Simulation summary

Compound; Space group; Functional; Result
Zr2Ni3; Fdd2; r²SCAN; "elastic stiffness constant C44 44.8 GPa; elastic stiffness constant C55 56.0 GPa; elastic stiffness constant C66 59.7 GPa"
Zr3FeSi3; C2/m; r²SCAN; elastic stiffness constant C46 0.8 GPa
CsSnSe3; P-1; r2SCAN+rVV10; "elastic stiffness constant C44 6.7 GPa; elastic stiffness constant C55 18.2 GPa; elastic stiffness constant C66 7.7 GPa; elastic stiffness constant C14 -0.9 GPa; elastic stiffness constant C15 -1.5 GPa; elastic stiffness constant C16 1.8 GPa"
Zr10Bi7; P-31m; r²SCAN; "elastic stiffness constant C11 171 GPa; elastic stiffness constant C12 74.2 GPa; elastic stiffness constant C13 68.1 GPa; elastic stiffness constant C33 168 GPa; elastic stiffness constant C44 37.0 GPa; elastic stiffness constant C15 8.4 GPa"
Y4Zr3O12; P-1; r²SCAN; "elastic stiffness constant C44 87.0 GPa; elastic stiffness constant C55 87.1 GPa; elastic stiffness constant C66 97.5 GPa; elastic stiffness constant C14 -8.1 GPa; elastic stiffness constant C15 1.8 GPa; elastic stiffness constant C16 1.8 GPa"
Ba4VN4; P-1; r²SCAN; "elastic stiffness constant C11 79.1 GPa; elastic stiffness constant C12 24.8 GPa; elastic stiffness constant C13 35.8 GPa; elastic stiffness constant C22 66.0 GPa; elastic stiffness constant C23 32.6 GPa; elastic stiffness constant C33 63.0 GPa"
BaFe2C2; I4/mmm; r²SCAN; "elastic stiffness constant C11 239 GPa; elastic stiffness constant C12 37.9 GPa; elastic stiffness constant C13 44.0 GPa; elastic stiffness constant C33 169 GPa; elastic stiffness constant C44 33.8 GPa; elastic stiffness constant C66 121 GPa"
AgMnV2O7; C2; r2SCAN+U; elastic stiffness constant C46 2.8 GPa
Sr2Ir2Si2B; C2/m; r²SCAN; elastic stiffness constant C46 -0.3 GPa
IrTeSe4; C2/m; r2SCAN+rVV10; elastic stiffness constant C46 -2.7 GPa
MgNiRhAl; F-43m; r²SCAN; "elastic stiffness constant C11 192 GPa; elastic stiffness constant C12 135 GPa; elastic stiffness constant C44 101 GPa"
Y4PdGa12; Im-3m; r²SCAN; "elastic stiffness constant C11 161 GPa; elastic stiffness constant C12 49.3 GPa; elastic stiffness constant C44 60.8 GPa"
Zr3Au4Sn4; I-42m; r²SCAN; "elastic stiffness constant C11 144 GPa; elastic stiffness constant C12 85.0 GPa; elastic stiffness constant C13 80.8 GPa; elastic stiffness constant C33 140 GPa; elastic stiffness constant C44 50.8 GPa; elastic stiffness constant C66 55.2 GPa"
Gd2Cu(SO4)2(TeO3)2; P-1; r²SCAN; "elastic stiffness constant C44 34.1 GPa; elastic stiffness constant C55 46.8 GPa; elastic stiffness constant C66 29.5 GPa; elastic stiffness constant C14 8.4 GPa; elastic stiffness constant C15 0.2 GPa; elastic stiffness constant C16 11.1 GPa"
ZrPtZn11; C2/m; r²SCAN; "elastic stiffness constant C11 175 GPa; elastic stiffness constant C12 82.7 GPa; elastic stiffness constant C13 83.6 GPa; elastic stiffness constant C22 179 GPa; elastic stiffness constant C23 89.6 GPa; elastic stiffness constant C33 182 GPa"
La8Co2N; C2/m; r²SCAN; "elastic stiffness constant C44 8.0 GPa; elastic stiffness constant C55 17.5 GPa; elastic stiffness constant C66 10.4 GPa; elastic stiffness constant C15 -9.1 GPa; elastic stiffness constant C25 -7.0 GPa; elastic stiffness constant C35 -3.5 GPa"
Ca4Mg3FeSi8O24; P1; r2SCAN+U; "elastic stiffness constant C24 -14.9 GPa; elastic stiffness constant C25 -1.8 GPa; elastic stiffness constant C26 8.9 GPa; elastic stiffness constant C34 -9.9 GPa; elastic stiffness constant C35 -10.5 GPa; elastic stiffness constant C36 3.2 GPa"
beta-beryllium oxide; -; r²SCAN; "elastic stiffness constant C11 351 GPa; elastic stiffness constant C12 139 GPa; elastic stiffness constant C13 115 GPa; elastic stiffness constant C33 488 GPa; elastic stiffness constant C44 140 GPa; elastic stiffness constant C66 154 GPa"
Cu2Zn3Al; Fddd; r²SCAN; "elastic stiffness constant C44 56.9 GPa; elastic stiffness constant C55 24.9 GPa; elastic stiffness constant C66 28.7 GPa"
AgAuTe2Se2; P2/c; r2SCAN+rVV10; "elastic stiffness constant C44 17.4 GPa; elastic stiffness constant C55 26.2 GPa; elastic stiffness constant C66 24.5 GPa; elastic stiffness constant C15 -2.3 GPa; elastic stiffness constant C25 -7.0 GPa; elastic stiffness constant C35 4.3 GPa"
MgTaCoRu; F-43m; r²SCAN; "elastic stiffness constant C11 309 GPa; elastic stiffness constant C12 112 GPa; elastic stiffness constant C44 105 GPa"
Zr2Co2Ir; Immm; r²SCAN; "elastic stiffness constant C44 26.5 GPa; elastic stiffness constant C55 31.6 GPa; elastic stiffness constant C66 69.2 GPa"
TaCuSi; Pnma; r²SCAN; "elastic stiffness constant C11 352 GPa; elastic stiffness constant C12 152 GPa; elastic stiffness constant C13 119 GPa; elastic stiffness constant C22 331 GPa; elastic stiffness constant C23 168 GPa; elastic stiffness constant C33 311 GPa"
Ruddlesden-Popper Ca3Ti2O7; -; r²SCAN; "elastic stiffness constant C11 263 GPa; elastic stiffness constant C12 127 GPa; elastic stiffness constant C13 118 GPa; elastic stiffness constant C22 249 GPa; elastic stiffness constant C23 96.5 GPa; elastic stiffness constant C33 224 GPa"
La2RhSi2; C2/m; r²SCAN; "elastic stiffness constant C44 27.4 GPa; elastic stiffness constant C55 39.0 GPa; elastic stiffness constant C66 25.9 GPa; elastic stiffness constant C15 -4.5 GPa; elastic stiffness constant C25 -2.5 GPa; elastic stiffness constant C35 -24.9 GPa"
Ba3ZnPtO6; R-3c; r²SCAN; "elastic stiffness constant C11 183 GPa; elastic stiffness constant C12 84.2 GPa; elastic stiffness constant C13 62.0 GPa; elastic stiffness constant C33 216 GPa; elastic stiffness constant C44 23.2 GPa; elastic stiffness constant C14 -1.9 GPa"
CaCo2C2; I4/mmm; r²SCAN; "elastic stiffness constant C11 362 GPa; elastic stiffness constant C12 128 GPa; elastic stiffness constant C13 61.1 GPa; elastic stiffness constant C33 214 GPa; elastic stiffness constant C44 34.0 GPa; elastic stiffness constant C66 197 GPa"
BiFe2Si2O9; P1; r2SCAN+U+rVV10; "elastic stiffness constant C24 -6.7 GPa; elastic stiffness constant C25 1.4 GPa; elastic stiffness constant C26 -4.0 GPa; elastic stiffness constant C34 -3.3 GPa; elastic stiffness constant C35 -0.5 GPa; elastic stiffness constant C36 -0.9 GPa"
orthorhombic tin selenide; Pnma; r2SCAN+rVV10; "elastic stiffness constant C11 56.2 GPa; elastic stiffness constant C12 12.4 GPa; elastic stiffness constant C13 17.1 GPa; elastic stiffness constant C22 76.5 GPa; elastic stiffness constant C23 31.5 GPa; elastic stiffness constant C33 34.2 GPa"
Gd4MgIr; F-43m; r²SCAN; "elastic stiffness constant C11 89.9 GPa; elastic stiffness constant C12 38.6 GPa; elastic stiffness constant C44 24.7 GPa"
RbSbBrF3; P-1; r²SCAN; "elastic stiffness constant C24 -0.3 GPa; elastic stiffness constant C25 -0.9 GPa; elastic stiffness constant C26 -0.4 GPa; elastic stiffness constant C34 -3.1 GPa; elastic stiffness constant C35 -2.2 GPa; elastic stiffness constant C36 -0.7 GPa"
Cu2AuGe4; C2/m; r²SCAN; elastic stiffness constant C46 -1.3 GPa